formula; space group; case; functional; remark; density of states within about 0.4 eV of the Fermi level [states/eV per atom]; energy relative to the unstrained cell [meV/atom]; mean in-plane stress, positive in tension [GPa]
NbMoS4; P-3m1, No. 164; -0.8% biaxial strain parallel to (0001); GFN1-xTB (tight binding); doubtful: it relaxed to a cell whose proportions differ from the given one's by over 8%; 0.459; 0.988; -1.365